Computed values

Within harmonic transition-state theory on rev-vdW-DF2, the reaction Ru(acac)2(CO)2* → Ru(acac)2(CO)* + CO* on Ru(10-15) precovered with 5.9 NH per nm² (1.69 nm² cell, acac: acetylacetonate) (remark: this method missed its lab check on clean surfaces' barriers; the layer rearranges into a higher form than its reference, and a lower one may exist; the search may have missed a lower arrangement of the layer; the barrier may be far too high, as the top wasn't joined to the reactant; no saddle, as the path falls straight to the products; may be too fast, as any rise to the separated fragments isn't counted) is found to have a log₁₀ of the forward rate constant kf (s⁻¹) at 200 °C of 7.6, a log₁₀ of the forward rate constant kf (s⁻¹) at 300 °C of 8.2, a log₁₀ of the forward rate constant kf (s⁻¹) at 400 °C of 8.7 and a log10 γ (reaction probability per gas-phase collision with the surface, no blocking by the layer, 300 °C) of 0.0. the reaction Mo((CH3)3CN)2(NH3)* → Mo((CH3)3CN)2* + NH3* on Mo/N-terminated β-Mo2N(001) was studied in harmonic transition-state theory on optB88-vdW//rev-vdW-DF2 (remark: the same calculation in rev-vdW-DF2 missed its lab check on barriers; the program warned about an electronic state), where its log₁₀ of the forward rate constant kf (s⁻¹) at 200 °C equals 10.9, its log₁₀ of the forward rate constant kf (s⁻¹) at 300 °C equals 11.5, its log₁₀ of the forward rate constant kf (s⁻¹) at 400 °C equals 11.8 and its log₁₀(k_−1/s⁻¹), reverse step, per site with θ = 1 for each reacting adsorbate, T = 300 °C equals 5.2. the elementary step CH2NH2* + * → CH2* + NH2* on Pt(111) was studied in harmonic transition-state theory on r²SCAN+rVV10//rev-vdW-DF2 (remark: the same calculation in rev-vdW-DF2 missed its lab check on barriers), where its log₁₀ of the forward rate constant kf (s⁻¹) at 200 °C equals -5.3, its log₁₀ of the forward rate constant kf (s⁻¹) at 300 °C equals -1.8, its log₁₀ of the forward rate constant kf (s⁻¹) at 400 °C equals 0.7 and its log₁₀(k_−1/s⁻¹), reverse step, per site with θ = 1 for each reacting adsorbate, T = 300 °C equals 1.6. the elementary step CH3Cl* + * → CH3* + Cl* on Cu(111) was studied in harmonic transition-state theory on RPBE//rev-vdW-DF2 (remark: the reactant is unbound in this method, so this means little), where its log₁₀ of the forward rate constant kf (s⁻¹) at 200 °C equals 5.4, its log₁₀ of the forward rate constant kf (s⁻¹) at 300 °C equals 6.9 and its log₁₀ of the forward rate constant kf (s⁻¹) at 400 °C equals 7.9. Within harmonic transition-state theory on r²SCAN+rVV10//rev-vdW-DF2, chlorine transfer to the surface (Ta(CH3)3Cl2* → Ta(CH3)3Cl* + Cl*) on Si-terminated TaSi2(10-12) with an initial Si adatom density of 11.8 nm⁻² (1.53 nm² cell) (remark: the same calculation in rev-vdW-DF2 missed its lab check on clean surfaces' barriers; no saddle, as the path falls straight to the products; may be too fast, as any rise to the separated fragments isn't counted) is found to have a log₁₀ of the forward rate constant kf (s⁻¹) at 200 °C of 13.0, a log₁₀ of the forward rate constant kf (s⁻¹) at 300 °C of 13.1, a log₁₀ of the forward rate constant kf (s⁻¹) at 400 °C of 13.1 and a base-10 logarithm of the reactive sticking coefficient at 300 °C of 0.0. Within harmonic transition-state theory on optB88-vdW//rev-vdW-DF2, the reaction Sc(Me-amd)Cp2* → ScCp2* + Me-amd* on Al/Sc-terminated Al3Sc(111) precovered with 6.9 H per nm² (2.03 nm² cell, Me-amd: N,N'-dimethylacetamidinate) (remark: the same calculation in rev-vdW-DF2 missed its lab check on clean surfaces' barriers; the search may have missed a lower arrangement of the layer; only an estimate, as no saddle converged; may be too fast, as any rise to the separated fragments isn't counted; further bonds break past the saddle) is found to have a log₁₀ of the forward rate constant kf (s⁻¹) at 200 °C of -0.7, a log₁₀ of the forward rate constant kf (s⁻¹) at 300 °C of 1.3 and a log₁₀ of the forward rate constant kf (s⁻¹) at 400 °C of 2.7. cyclopentadienyl dissociation to cyclo[CCHCHCHCH] + H on Ti5Si3(0001) (Si/Ti-terminated, all species adsorbed) was studied in harmonic transition-state theory on RPBE//rev-vdW-DF2 (remark: the program warned about an electronic state), where its log₁₀ of the forward rate constant kf (s⁻¹) at 200 °C equals 5.1, its log₁₀ of the forward rate constant kf (s⁻¹) at 300 °C equals 6.5, its log₁₀ of the forward rate constant kf (s⁻¹) at 400 °C equals 7.4 and its log₁₀(k_−1/s⁻¹), reverse step, per site with θ = 1 for each reacting adsorbate, T = 300 °C equals -0.5. Within harmonic transition-state theory on RPBE//rev-vdW-DF2, the reaction AlH(N(CH3)3)* → AlH* + N(CH3)3* on Al-terminated D023-ZrAl3(110) is found to have a log₁₀ of the forward rate constant kf (s⁻¹) at 200 °C of 8.2, a log₁₀ of the forward rate constant kf (s⁻¹) at 300 °C of 9.1, a log₁₀ of the forward rate constant kf (s⁻¹) at 400 °C of 9.8 and a log₁₀(k_−1/s⁻¹), reverse step, per site with θ = 1 for each reacting adsorbate, T = 300 °C of 8.1. Within harmonic transition-state theory on rev-vdW-DF2, AlH(CH3)2* → AlH(CH3)* + CH3* on the Al/Rh-terminated RhAl(110) surface with 15.8 preadsorbed Al atoms/nm² (1.01 nm² cell) (remark: this method missed its lab check on clean surfaces' barriers; the surface itself rearranges) is found to have a log₁₀ of the forward rate constant kf (s⁻¹) at 200 °C of 12.3, a log₁₀ of the forward rate constant kf (s⁻¹) at 300 °C of 12.4, a log₁₀ of the forward rate constant kf (s⁻¹) at 400 °C of 12.4 and a base-10 logarithm of the reactive sticking coefficient at 300 °C of 0.0. Within harmonic transition-state theory on r²SCAN+rVV10//rev-vdW-DF2, the reaction MoCp(CO)2(NO)* → MoCp(CO)2* + NO* on Mo(110) precovered with 11.4 O per nm² (1.75 nm² cell) (remark: the same calculation in rev-vdW-DF2 missed its lab check on clean surfaces' barriers; the layer rearranges into a higher form than its reference, and a lower one may exist; the layer has a lower arrangement that the search missed; may be too fast, as any rise to the separated fragments isn't counted) is found to have a log₁₀ of the forward rate constant kf (s⁻¹) at 200 °C of 4.0, a log₁₀ of the forward rate constant kf (s⁻¹) at 300 °C of 5.7 and a log₁₀ of the forward rate constant kf (s⁻¹) at 400 °C of 6.8. splitting of Co(CO)2* into Co(CO)* + CO* on the mixed aluminum/cobalt-terminated CoAl(110) surface was studied in harmonic transition-state theory on RPBE//rev-vdW-DF2 (remark: a ligand is bound by another atom than usual; may include the slab's own magnetism), where its log₁₀ of the forward rate constant kf (s⁻¹) at 200 °C equals 7.0, its log₁₀ of the forward rate constant kf (s⁻¹) at 300 °C equals 8.1 and its log₁₀ of the forward rate constant kf (s⁻¹) at 400 °C equals 8.8. splitting of CH3CH* into CH3* + CH* on the mixed aluminum/ruthenium-terminated RuAl(110) surface was studied in harmonic transition-state theory on optB88-vdW//rev-vdW-DF2 (remark: the same calculation in rev-vdW-DF2 missed its lab check on barriers), where its log₁₀ of the forward rate constant kf (s⁻¹) at 200 °C equals 3.6, its log₁₀ of the forward rate constant kf (s⁻¹) at 300 °C equals 5.4, its log₁₀ of the forward rate constant kf (s⁻¹) at 400 °C equals 6.7 and its log₁₀(k_−1/s⁻¹), reverse step, per site with θ = 1 for each reacting adsorbate, T = 300 °C equals 2.0.